Computed values

DFT-r2SCAN gives Ni₃₃.₃Zr₆₆.₇ metallic glass (remark: a learned potential made the glass; not converged) an absolute thermoelectric power at room temperature of 3.1 μV K⁻¹.
r2SCAN+rVV10 predicts that a-La₂O₃-ZrO₂-HfO₂ (33.3 mol% La₂O₃ and 13.3 mol% HfO₂, balance ZrO₂) (remark: a learned potential made the glass) has a minimum thermal conductivity κ_min at room temperature from the Cahill model of 0.84 W/mK, a high-temperature amorphous limit of thermal conductivity (Cahill–Pohl) of 0.92 W/mK, a speed of sound (longitudinal) of 4.84 km s⁻¹ and a transverse acoustic velocity of 2.52 km s⁻¹.
DFT-HSE06 gives amorphous Si17As11Se72 (remark: a learned potential made the glass) a calculated bandgap without tail states of 2.558 eV.
r2SCAN+rVV10 gives a-PbO-Bi₂O₃-Ga₂O₃ (25 mol% Bi₂O₃ and 17.9 mol% Ga₂O₃, balance PbO) (remark: a learned potential made the glass) a minimum thermal conductivity κ_min at room temperature from the Cahill model of 0.43 W/mK, a high-temperature amorphous limit of thermal conductivity (Cahill–Pohl) of 0.44 W/mK, a speed of sound (longitudinal) of 2.62 km s⁻¹ and a transverse acoustic velocity of 1.39 km s⁻¹.
r2SCAN+rVV10 predicts that a-H₃₅N₂₅O₁₀Si₃₀ (mass density 2.206 g cm⁻³) (remark: a learned potential made the glass) has a minimum thermal conductivity κ_min at room temperature from the Cahill model of 1.3 W/mK, a high-temperature amorphous limit of thermal conductivity (Cahill–Pohl) of 1.6 W/mK, a speed of sound (longitudinal) of 6.69 km s⁻¹ and a transverse acoustic velocity of 3.73 km s⁻¹.
r2SCAN+rVV10 gives a-Ge₃₂S₂₅Se₄₃ (remark: a learned potential made the glass; its conductivities tend to be high) a minimum thermal conductivity κ_min at room temperature from the Cahill model of 0.28 W/mK, a high-temperature amorphous limit of thermal conductivity (Cahill–Pohl) of 0.29 W/mK, a speed of sound (longitudinal) of 2.36 km s⁻¹ and a transverse acoustic velocity of 1.32 km s⁻¹.
r2SCAN+rVV10 gives a-Zn₀.₄₁Ga₀.₃₂In₀.₂₇O₁.₂₉₅ (remark: a learned potential made the glass; this method failed its lab check; its conductivities tend to be low) a thermal conductivity at room temperature from Allen-Feldman theory of 0.772 W/mK and a coefficient of thermal diffusivity at room temperature of 0.299 mm²/s.
r2SCAN with HSE06's shift gives a-Ge₄₄Se₃₂Te₂₄ (remark: a learned potential made the glass) a n (λ = 1550 nm) of 3.707.
r2SCAN with HSE06's shift predicts that a-Si₀.₈₉Na₀.₁₁O₁.₈₃₅ (remark: a learned potential made the glass) has a calculated Tauc gap energy ET of 7.165 eV and a n (λ = 633 nm) of 1.480.
r2SCAN+rVV10 gives a-ZnO-HfO₂-MgO (25 mol% HfO₂ and 25 mol% MgO, balance ZnO) (remark: a learned potential made the glass; this method failed its lab check; its conductivities tend to be low) a thermal conductivity at room temperature from Allen-Feldman theory of 0.795 W/mK and a coefficient of thermal diffusivity at room temperature of 0.300 mm²/s.
r2SCAN+rVV10 gives amorphous C56B30N14 at 2.801 g/cm³ (remark: a learned potential made the glass) a pressure P of 8.3 GPa.
DFT-HSE06 predicts that interstitial Na in amorphous Ta2O5 (remark: this method failed its lab check; a learned potential made the glass; the carrier often lies away from the defect) has a standard deviation of the thermodynamic transition level ε(+1/0) with respect to the VBM, over sites of 0.16 eV.
r2SCAN+rVV10 gives a-SiO₂-Y₂O₃-Al₂O₃ (24.3 mol% Y₂O₃ and 10.8 mol% Al₂O₃, balance SiO₂) (remark: a learned potential made the glass; this method failed its lab check; its conductivities tend to be low) an Allen-Feldman thermal conductivity at 100 K of 0.414 W/mK, an Allen-Feldman thermal conductivity at 150 K of 0.568 W/mK, an Allen-Feldman thermal conductivity at 200 K of 0.673 W/mK, an Allen-Feldman thermal conductivity at 250 K of 0.746 W/mK, an Allen-Feldman thermal conductivity at 400 K of 0.872 W/mK and an Allen-Feldman thermal conductivity at 500 K of 0.916 W/mK.
r2SCAN+rVV10 gives a-Si₀.₈₄Ca₀.₀₉B₀.₀₇O₁.₈₇₅ (remark: a learned potential made the glass) an ion-clamped dielectric constant of 2.24 and an ε(0) of 4.64.
r2SCAN+rVV10 gives a-Si₀.₆₃B₀.₂₁Mg₀.₁₆OxNy (N/(N+O) = 0.22) (remark: a learned potential made the glass) a Born effective charge averaged over B atoms of 2.02 e, a Born effective charge averaged over Mg atoms of 2.07 e, a Born effective charge averaged over N atoms of -1.97 e, a Born effective charge averaged over O atoms of -1.72 e and a Born effective charge averaged over Si atoms of 3.21 e.
DFT-r2SCAN gives B₁₈Fe₆₆Zr₁₆ metallic glass (remark: a learned potential made the glass) a harmonic specific heat at 500 K of 0.443 J/g·K and a harmonic specific heat at 600 K of 0.450 J/g·K.
r2SCAN+rVV10 predicts that a-ZrO₂-Bi₂O₃-TiO₂-HfO₂ (17.7 mol% TiO₂, 10.5 mol% Bi₂O₃ and 7.7 mol% HfO₂, balance ZrO₂) (remark: a learned potential made the glass) has a material density of 6.23 g cm⁻³.
r2SCAN+rVV10 gives a-Ge₂₈S₃₃Se₃₉ (remark: a learned potential made the glass) a harmonic specific heat at 500 K of 0.390 J/g·K and a harmonic specific heat at 600 K of 0.394 J/g·K.
DFT-HSE06 predicts that P_Al in a-Al₀.₄O₀.₆ (remark: this method missed its lab check; a learned potential made the glass) has a trap level σ over sites (vertical transition +1 → +2, energies from Ev) of 0.52 eV, a trap level σ over sites (vertical transition +1 → 0, energies from Ev) of 0.38 eV and a trap level σ over sites (vertical transition -1 → 0, energies from Ev) of 0.30 eV.
r2SCAN with HSE06's shift gives a-ZrO₂-SiO₂-La₂O₃-HfO₂ (20.1 mol% SiO₂, 5.8 mol% La₂O₃ and 5.3 mol% HfO₂, balance ZrO₂) (remark: a learned potential made the glass) a calculated Tauc gap energy ET of 5.386 eV and a n (λ = 633 nm) of 2.053.
r2SCAN+rVV10 predicts that a-Si₀.₅Te₀.₅ (remark: a learned potential made the glass) has a material density of 4.08 g cm⁻³.
r2SCAN+rVV10 gives a-Hf₀.₇₇Al₀.₁₅Zr₀.₀₈OxNy (N/(N+O) = 0.42) (remark: a learned potential made the glass; this method failed its lab check; its conductivities tend to be low) an Allen-Feldman thermal conductivity at 100 K of 0.399 W/mK, an Allen-Feldman thermal conductivity at 150 K of 0.548 W/mK, an Allen-Feldman thermal conductivity at 200 K of 0.666 W/mK, an Allen-Feldman thermal conductivity at 250 K of 0.754 W/mK, an Allen-Feldman thermal conductivity at 400 K of 0.902 W/mK and an Allen-Feldman thermal conductivity at 500 K of 0.948 W/mK.
r2SCAN+rVV10 predicts that a-Zr₀.₇₆Ba₀.₁₇Ti₀.₀₇O₁.₈₃ (remark: a learned potential made the glass) has a minimum thermal conductivity κ_min at room temperature from the Cahill model of 0.95 W/mK, a high-temperature amorphous limit of thermal conductivity (Cahill–Pohl) of 1.1 W/mK, a speed of sound (longitudinal) of 5.40 km s⁻¹ and a transverse acoustic velocity of 2.83 km s⁻¹.
r2SCAN+rVV10 predicts that amorphous Al45Si43P12 oxide (remark: a learned potential made the glass) has a material density of 2.54 g cm⁻³.